crystal; space group; case; functional; remark; result
Al3AgCo2; P4/mmm, #123; neutral V_Al center (8-fold site), supercell size: 24 atoms; DFT-r2SCAN; -; D(E) averaged from about 0.4 eV below to about 0.4 eV above EF 0.347 states/eV per atom
In6IrSr; Pmma, #51; -; DFT-PBEsol; -; D(E) averaged from about 0.4 eV below to about 0.4 eV above EF 0.324 states/eV per atom
Al2Cu2Ag; P4/mbm, #127; neutral Al_Ag center, supercell size: 40 atoms; r2SCAN+D4; -; D(E) averaged from about 0.4 eV below to about 0.4 eV above EF 0.270 states/eV per atom
Al7ZnBa2; P-4m2, #115; Y_Ba center, 1-in-8 replacement; vdW-DF-cx; -; D(E) averaged from about 0.4 eV below to about 0.4 eV above EF 0.292 states/eV per atom
CaPt3B; P-31m; neutral Ar interstitial, 30-atom cell; DFT-HSE06; -; D(E) averaged from about 0.4 eV below to about 0.4 eV above EF 0.224 states/eV per atom
SrGaSi; I41md; -; rev-vdW-DF2; -; D(E) averaged from about 0.4 eV below to about 0.4 eV above EF 0.435 states/eV per atom
MoTaHf2Si2; Pmn2_1, #31; -; r2SCAN+SOC; -; D(E) averaged from about 0.4 eV below to about 0.4 eV above EF 0.263 states/eV per atom
Pt3RhIr3Fe2; Cm, #8; -; DFT (LDA); not the ground state; "D(E) averaged from about 0.4 eV below to about 0.4 eV above EF 1.209 states/eV per atom; spin polarisation near the Fermi level 2.56 %; maximum site-projected spin moment 2.497 μ_B"
Ti2Pt; I4/mmm; -; DFT-HSE06; -; D(E) averaged from about 0.4 eV below to about 0.4 eV above EF 0.446 states/eV per atom
Ag3Pt3Te8; R-3m, #166; -; HSEsol; -; D(E) averaged from about 0.4 eV below to about 0.4 eV above EF 0.408 states/eV per atom
MnNi2; I41/amd; -; r2SCAN+rVV10; -; "D(E) averaged from about 0.4 eV below to about 0.4 eV above EF 0.655 states/eV per atom; spin polarisation near the Fermi level -21.65 %; maximum site-projected spin moment 3.624 μ_B"
TaNbC2; R3m; O substituting for C (site 2 of 8), 4.17% O; DFT-r2SCAN; -; D(E) averaged from about 0.4 eV below to about 0.4 eV above EF 0.318 states/eV per atom